- HfTi2Pt4Bi4 [I-42m]: DFT-PBEsol (remark: without LO-TO splitting) highest optical phonon frequency at Γ 227 cm⁻¹
- Zn4Hg2TeSSe4 [C2, #5]: PET-MAD-S 1.6 (machine-learned potential) mean atomic volume 25 A^3/atom